- VMo2CrN4 (P-6m2), (11-20) surface, 4.1 Å film: PBEsol (remark: doubtful) density of states N(E) averaged over approximately EF ± 0.2 eV 0.623 states/eV per atom
- SnTiHfS6 (R3), isolated sheet, thickness of 2 layers: r2SCAN+D3(BJ) (remark: doubtful: the cells may differ in a second way, such as a distortion that only some of them made, so their differences needn't come from the stated change) valence band maximum below the vacuum level 6.8 eV
- Ru3TaB (Pm-3m), neutral Ta self-interstitial, 40-atom supercell: PBEsol density of states N(E) averaged over approximately EF ± 0.4 eV 0.390 states/eV per atom
- RbK2Cl3 (Immm), (010) surface, 6.4 Å film: PBE0@PBE calculated direct gap Eg,dir 6.789 eV
- Zn2Pd9W (P4/mmm): PET-MAD-S 1.6 (machine-learned potential) bulk modulus 162 GPa
- chalcopyrite silver thiogallate (I-42d): HSE06@PBE calculated energy gap 2.2 eV; vs measured: band gap 2.7 eV
- TiHf2N2O3 (Amm2): HSE06 calculated largest energy gap near the Fermi level 3.256 eV, calculated occupied-unoccupied gap 3.256 eV
- FeAu4, (101) film, about 8 Å thick ({551} on the underlying cubic axes), with Hg for the outermost Au: HSE06 net spin moment 0.7 μB per atom